[PBEsol+SOC] Ni2CuAl3 (#123), Mn dopant on a Cu site, 1 in 4 (remark: doubtful): net spin moment of the cell = 2.057 μB
[DFT (PBEsol)] CdSiN2 (I-42d), B substituting for Si, 1 in 8 (remark: doubtful: the moment doesn't fit the electron count, so bands are partly filled on this k-mesh): net spin moment of the cell = 0.679 μB, largest spin moment on one atom = 0.066 μB